First-principles data

K2AuYCl6 in Fm-3m, on the lattice of K2AuSbCl6; PBE; hole mass (harmonic mean over directions): 0.858 m_e
tetragonal potassium tin chloride KSn2Cl5 in I4/mcm, tetragonal, P = 1 GPa; PBE (remark: without LO-TO splitting); top optical phonon: 241 cm⁻¹
cubic NbRuMo2 intermetallic in Fm-3m, cubic; PBEsol; lowest optical phonon at the zone centre (negative if imaginary): 80.26 cm⁻¹
monoclinic cadmium mercury fluoride Cd2HgF6 in C2/m, monoclinic; SevenNet-0+D3(BJ) (machine-learned potential); bulk modulus: 85 GPa
rhombohedral GaBP2 in R3m, rhombohedral, uniaxial [0001] strain of -0.5%; PBEsol; energy relative to the unstrained cell: 0.325 meV/atom; uniaxial stress, positive in tension: -1.309 GPa
AgO in P42/mmc, +1.6% biaxial strain in the (001) plane; LDA; density of states within about 0.2 eV of the Fermi level: 0.425 states/eV per atom; mean Fermi velocity: 3.709 10⁵ m/s
RuCoNiSi6 in P3m1; PET-OMat-S (machine-learned potential); elastic constant C44: 47.44 GPa
cubic vanadium cobalt silicide VCoSi in F-43m, cubic; PBE; mean electron mass: 0.37 electron masses